[r²SCAN ΔSCF] amorphous In-Ga mixed oxide with a molar In-to-Ga ratio of 1:2, Ga atom (with a share of the trapped electrons; neighbours O at 1.88, 1.88 and 1.92 Å; nearest metal In at 2.68 Å; 1.49 Å from the defect) at an O vacancy (charge 0; the missing O was bonded to 2 In and 2 Ga; nearest metals Ga at 1.5 Å, In at 1.9 Å, In at 2.3 Å, Ga at 2.5 Å and Ga at 3.4 Å) (remark: not checked against measurements; a learned potential made the glass): Ga 2p core-level shift (CLS) from the mean Ga binding energy in the pristine film = -0.75 eV
[r²SCAN ΔSCF] amorphous In-Ga-Zn oxide (In:Ga:Zn = 1:3:2), Ga atom (neighbours O at 1.84, 1.85, 1.85 and 1.87 Å; nearest metal Ga at 2.96 Å), defect-free, quenched sample 7 (remark: not checked against measurements; a learned potential made the glass): Ga 2p core-level shift (CLS) from the mean Ga binding energy in the pristine film = 0.10 eV
[r²SCAN ΔSCF] amorphous In-Ga oxide (In:Ga = 1:1), Ga atom (neighbours O at 1.81, 1.85 and 1.91 Å; H at 1.60 Å; nearest metal Ga at 2.89 Å; 1.6 Å from the defect) at an O vacancy holding one H (charge +1; as H on metal; the missing O was bonded to 1 In and 2 Ga; nearest metals Ga at 1.8 Å, In at 2.0 Å, Ga at 2.7 Å, Ga at 3.0 Å and In at 3.2 Å) (remark: not checked against measurements; a learned potential made the glass; without the cell's charged background, about 0.2 eV higher per unit of positive charge): Ga 2p core-level shift (CLS) from the mean Ga binding energy in the pristine film = -0.26 eV
[HSE06 ΔSCF on r²SCAN geometries] amorphous Ga-Zn oxide (Ga:Zn = 5:1), Ga atom (with a share of the trapped electrons; neighbours O at 1.90, 1.90 and 1.96 Å; H at 1.86 Å; nearest metal Ga at 2.43 Å; 1.58 Å from the defect) at an O vacancy holding one H (charge -1; as H on metal; the missing O was bonded to 3 Ga; nearest metals Ga at 1.6 Å, Ga at 1.8 Å, Ga at 2.1 Å, Ga at 3.4 Å and Ga at 3.4 Å) (remark: not checked against measurements; a learned potential made the glass; metals trap two of the electrons, and in HSE06 such forms are almost never as stable as charge +1; without the cell's charged background, about 0.2 eV higher per unit of positive charge): Ga 2p core-level shift (CLS) from the mean Ga binding energy in the pristine film = -0.32 eV
[r²SCAN ΔSCF] a-InGaZnO4 cooled at a rate of 3 × 10¹² K/s, Ga atom (neighbours O at 1.84, 1.84, 1.86 and 1.87 Å; nearest metal Zn at 3.17 Å), sample 3, generated by quenching, no defect introduced (remark: not checked against measurements; a learned potential made the glass): Ga 2p core-level shift (CLS) from the mean Ga binding energy in the pristine film = -0.28 eV
[HSE06 ΔSCF on r²SCAN geometries] amorphous InGaZnO_x (In/Ga/Zn molar ratio 1/1/4), nearest metal to an H on metal at an O vacancy holding one H (charge +1) (remark: not checked against measurements; a learned potential made the glass; without the cell's charged background, about 0.2 eV higher per unit of positive charge; some sites include a lasting rearrangement of the glass): site-averaged Ga 2p CLS (5 Ga sites, site BE minus mean Ga BE in the defect-free film) = 0.34 eV, lowest shift in Ga 2p core-electron binding energy (ΔCEBE) among 5 gallium sites, measured from the gallium mean in the defect-free film = 0.11 eV, XPS binding-energy shift of Ga 2p from the gallium average in the defect-free film (highest value among 5 sites where the probed atom is Ga) = 0.65 eV, site-averaged Zn 2p CLS (6 Zn sites, site BE minus mean Zn BE in the defect-free film) = 0.37 eV, lowest shift in Zn 2p core-electron binding energy (ΔCEBE) among 6 zinc sites, measured from the zinc mean in the defect-free film = 0.13 eV, XPS binding-energy shift of Zn 2p from the zinc average in the defect-free film (highest value among 6 sites where the probed atom is Zn) = 0.63 eV
[LAK ΔSCF on r²SCAN geometries] amorphous InGaZnO_x (In/Ga/Zn molar ratio 5/1/6), Ga atom (neighbours O at 1.83, 1.86 and 1.88 Å; H at 1.57 Å; nearest metal In at 3.05 Å; 1.57 Å from the defect) at an O vacancy holding one H (charge -1; as H on metal; the missing O was bonded to 1 In, 1 Ga and 1 Zn; nearest metals In at 1.7 Å, In at 2.0 Å, In at 2.3 Å, Zn at 2.3 Å and Zn at 3.7 Å) (remark: not checked against measurements; a learned potential made the glass; the structure isn't a minimum in HSE06; metals trap two of the electrons, and in HSE06 such forms are almost never as stable as charge +1; without the cell's charged background, about 0.2 eV higher per unit of positive charge): Ga 2p core-level shift (CLS) from the mean Ga binding energy in the pristine film = -0.03 eV
[LAK ΔSCF on r²SCAN geometries] amorphous In-Ga-Zn oxide (In:Ga:Zn = 2:3:1), Ga atom (neighbours O at 1.82, 1.84, 1.85 and 1.90 Å; nearest metal Ga at 3.11 Å), defect-free, quenched sample 1 (remark: not checked against measurements; a learned potential made the glass): Ga 2p core-level shift (CLS) from the mean Ga binding energy in the pristine film = -0.17 eV
[PBEsol ΔSCF on r²SCAN geometries] β-Ga2O3 (space group C2/m), interstitial H next to interstitial H, charge 0, atom: Ga with 6 O at 1.93 to 2.05 Å, 2.4 Å from the defect (remark: such values missed their lab check, which had only other elements): Ga 2p binding energy shift with respect to the corresponding site in the pristine bulk = 0.07 eV, Ga 2p BE shift referenced to the mean over Ga sites in the pristine host = 0.00 eV
[LAK ΔSCF on r²SCAN geometries] amorphous InGaZnO_x (In/Ga/Zn molar ratio 5/1/3), Ga atom (neighbours O at 1.82, 1.83 and 1.89 Å; H at 1.72 Å; nearest metal Ga at 3.03 Å; 1.72 Å from the defect) at an O vacancy holding one H (charge +1; as H on metal; the missing O was bonded to 1 Ga and 2 Zn; nearest metals Ga at 1.9 Å, Zn at 2.0 Å, Zn at 2.3 Å, In at 3.0 Å and Ga at 3.4 Å) (remark: not checked against measurements; a learned potential made the glass; without the cell's charged background, about 0.2 eV higher per unit of positive charge): Ga 2p core-level shift (CLS) from the mean Ga binding energy in the pristine film = 0.72 eV
[r²SCAN ΔSCF on HSE06 geometries] polar-oriented GaN with SiO2 overlayers, Ga atom (bonded to 3 N at 1.97 to 2.10 Å and 1 Ga at 2.67 Å; 1.8 Å from the defect's centre; 5.8 Å into the GaN from the interface at the Ga face (0001) of GaN) at an N vacancy (charge -1; 5.9 Å into the GaN from the interface at the N face (000-1) of GaN) in a stack (remark: atoms' shifts narrowly missed their lab check; one small model of the interface): ΔEB(Ga 2p) relative to the same atom in the defect-free system = -0.82 eV
[HSE06 ΔSCF on r²SCAN geometries] amorphous InGaZnO_x (In/Ga/Zn molar ratio 3/1/1), Ga atom (neighbours O at 1.93, 1.94, 1.98 and 1.98 Å; H at 1.74 Å; nearest metal In at 3.12 Å; 1.58 Å from the defect) at an O vacancy holding one H (charge +1; as H on metal; the missing O was bonded to 2 In and 1 Ga; nearest metals Ga at 1.6 Å, In at 2.2 Å, In at 2.6 Å, In at 3.2 Å and In at 3.6 Å) (remark: not checked against measurements; a learned potential made the glass; without the cell's charged background, about 0.2 eV higher per unit of positive charge): Ga 2p core-level shift (CLS) from the mean Ga binding energy in the pristine film = 0.52 eV